At the vdW-DF-C09 level, the (110) surface of YTaN2O (space group Pmc21) (9.0 Å film) (remark: doubtful: it includes the strain energy of another functional's geometry) shows a surface energy of 2.34 J/m2. According to BEEF-vdW, Pb<sub>2</sub>PdCl<sub>6</sub>(0 0 1) surface (space group P2<sub>1</sub>/c) (16.1 Å thick layer) (remark: doubtful: it includes the strain energy of another functional's geometry) has a surface energy of 0.20 J/m2. At the HSE06 level, RaSr<sub>2</sub>S<sub>3</sub>(10-10) surface (space group P-3m1) (11.3 Å thick layer) shows a surface energy of 1.06 J/m2. At the r2SCAN level, the (110) surface of Co2PtNiAl2 (space group P4mm) (5.9 Å film) shows a surface energy of 2.04 J/m2. At the HSE06 level, Ba<sub>2</sub>Ag(10-10) surface (space group P-3m1) (4.1 Å thick layer) (remark: doubtful: it includes the strain energy of another functional's geometry) shows a surface energy of 0.43 J/m2. At the PBEsol level, the (11-20) surface of 3R-CaGe2 (space group R-3m) (3.9 Å film) shows a surface energy of 0.86 J/m2. At the HSE06 level, WAs<sub>2</sub>(0 1 0) surface (space group C2/m) (8.2 Å thick layer) (remark: doubtful: it includes the strain energy of another functional's geometry) shows a surface energy of 1.52 J/m2. According to TM, B2 BeCu(1 1 0) surface (9.4 Å thick layer) has a surface energy of 2.31 J/m2. According to PBEsol, RuNi<sub>5</sub>(0 1 0) surface (space group Pmmn) (11.2 Å thick layer) has a surface energy of 2.53 J/m2. At the SevenNet-l3i5 (machine-learned potential) level, BaAgSn(1 0 0) surface (space group P4/nmm) (9.7 Å thick layer) shows a surface energy of 0.45 J/m2. According to PET-OMat-S (machine-learned potential), the (100) surface of Ta3Mo (space group P21/m) (10.6 Å film) has a surface energy of 2.68 J/m2. At the PET-OMat-S (machine-learned potential) level, the (110) surface of Ag3Al5 (space group P4/mmm) (4.0 Å film) shows a surface energy of 0.92 J/m2. At the r2SCAN+rVV10 level, TiV<sub>4</sub>Cr(0 1 0) surface (space group C2/m) (8.3 Å thick layer) shows a surface energy of 2.70 J/m2. At the BEEF-vdW level, the (100) surface of YRh2Zn4 (space group P42/mnm) (11.0 Å film) (remark: doubtful: it includes the strain energy of another functional's geometry) shows a surface energy of 1.35 J/m2. At the r2SCAN+rVV10 level, TiTaWRu(1 1 0) surface (space group P4mm) (17.7 Å thick layer) shows a surface energy of 3.32 J/m2. According to EAM (force field), TaAu<sub>5</sub>(1 0 0) surface (space group C2/m) (11.9 Å thick layer) has a surface energy of 0.72 J/m2. According to HSE06, ordered PdIn<sub>0.5</sub>Al<sub>0.5</sub>(1 1 0) surface (space group P4/mmm) (4.3 Å thick layer) (remark: doubtful: it includes the strain energy of another functional's geometry) has a surface energy of 1.16 J/m2. According to r2SCAN, the (11-20) surface of CaAu2AgAl2 (space group P-3m1) (6.6 Å film) has a surface energy of 1.10 J/m2. At the r2SCAN level, KAuC<sub>2</sub>(1 1 0) surface (space group P4/mmm) (14.9 Å thick layer) shows a surface energy of 0.17 J/m2. At the mBEEF level, GdTlTe<sub>2</sub>(11-20) surface (space group R-3m) (8.8 Å thick layer) shows a surface energy of 0.41 J/m2. According to r2SCAN+D3(BJ)-ATM, WIr<sub>5</sub>Al<sub>4</sub>(1 1 0) surface (space group P4/mmm) (8.2 Å thick layer) has a surface energy of 2.74 J/m2. According to HSE06, SrZnCl<sub>4</sub>(0 0 1) surface (space group I4<sub>1</sub>/a) (3.6 Å thick layer) has a surface energy of 0.17 J/m2. According to PET-OMat-S (machine-learned potential), Co<sub>3</sub>NiCu<sub>3</sub>(0 1 0) surface (space group Imm2) (5.2 Å thick layer) has a surface energy of 2.13 J/m2. According to LDA, the (110) surface of Pt (space group I4/mmm) (16.6 Å film) (remark: doubtful: it includes the strain energy of another functional's geometry) has a surface energy of 1.92 J/m2. Measurements on Pt (Fm-3m) find a mean surface energy of 2.28 J/m² (at the melting point). At the PBEsol level, the (100) surface of BaZn2AlSn (space group I4mm) (4.6 Å film) shows a surface energy of 0.82 J/m2. According to r2SCAN+SOC, ZrPdIn<sub>2</sub>(0 0 1) surface (space group Cmcm) (6.9 Å thick layer) has a surface energy of 1.51 J/m2. According to r2SCAN, the (0001) surface of Co2GaGe2 (space group P-3m1) (9.4 Å film) has a surface energy of 1.17 J/m2. According to MACE-MPA-0 (machine-learned potential), Mo<sub>2</sub>CoB<sub>2</sub>(1 0 0) surface (space group Immm) (7.9 Å thick layer) (remark: doubtful: the cells may differ in a second way, such as a distortion that only some of them made, so their differences needn't come from the stated change) has a surface energy of 3.81 J/m2. According to HSE06, the (100) surface of Ta4Ga2N (space group Pbam) (10.8 Å film) (remark: doubtful: it includes the strain energy of another functional's geometry) has a surface energy of 2.84 J/m2. According to r2SCAN, RuSn<sub>4</sub>(1 1 0) surface (space group Ccce) (10.9 Å thick layer) (remark: doubtful: the reference from which the result counts may be unsound) has a surface energy of 0.80 J/m2. According to PET-OMat-S (machine-learned potential), ZrTi<sub>2</sub>Mn(1 1 0) surface (space group P4/mmm) (6.4 Å thick layer) has a surface energy of 1.68 J/m2. According to PBEsol, LaNi<sub>2</sub>In(10-10) surface (space group R-3m) (7.7 Å thick layer) has a surface energy of 1.08 J/m2.